First-principles data

When a (510)-oriented BeZnHgTe3 surface (C2221, orthorhombic) is calculated with r²SCAN+rVV10, the surface energy is 0.47 J/m2.
We ran DFT-r2SCAN on a (10-1)-oriented VAcO3 surface (C2/c, monoclinic) and found that its surface energy is 1.34 J/m2.
We ran DFT-r2SCAN on a (01-15)-oriented ZrIn7Lu27N35 surface (R3, rhombohedral) and found that its surface energy is 2.13 J/m2.
We ran DFT-r2SCAN on a (130)-oriented ZrTh3Na8Te12 surface (C2, monoclinic) and found that its surface energy is 0.40 J/m2.
We ran DFT-r2SCAN on the (11-22) surface of ScZr7Al6 (P-6m2) and found that its surface energy is 1.85 J/m2.
We ran r²SCAN+rVV10 on a (11-20)-oriented PtTe6 surface (R-3, rhombohedral) and found that its surface energy is 0.34 J/m2.
We ran DFT-r2SCAN on the (100) surface of YbNi2As2 (P4/nmm) (no spin) and found that its surface energy is 0.94 J/m2.
We ran r²SCAN+rVV10 on a (20-21)-oriented Al4GaN5 surface (P63mc, hexagonal) (remark: may be polar) and found that its surface energy is 2.68 J/m2.
When a (0001)-oriented CuZr2N surface (P63/mmc, hexagonal) is calculated with DFT-r2SCAN, the surface energy is 1.61 J/m2.
When a (01-11)-oriented SnZn26Te27 surface (P3m1, trigonal) is calculated with r²SCAN+rVV10 (remark: may be polar), the surface energy is 0.50 J/m2.
We ran DFT-r2SCAN on a (011)-oriented Al5Ba3KSiO12Te surface (P2, monoclinic) (remark: may be polar) and found that its surface energy is 1.10 J/m2.
When the (001) surface of Ta2OsAu (P4/nmm) is calculated with DFT-r2SCAN, the surface energy is 1.01 J/m2.
We ran DFT-r2SCAN on the (21-31) surface of Pr5Si4 (P6/mmm) and found that its surface energy is 1.04 J/m2.
We ran DFT-r2SCAN on a (210)-oriented TaZrBa2O6 surface (Fm-3m, cubic) and found that its surface energy is 1.30 J/m2.
When a (01-12)-oriented OsRe5Zr3 surface (R-3, rhombohedral) is calculated with DFT-r2SCAN, the surface energy is 2.98 J/m2.
We ran DFT-r2SCAN on a (211)-oriented TiZrPb2O6 surface (I4mm, tetragonal) (remark: perhaps lowered by a distortion) and found that its surface energy is 0.96 J/m2.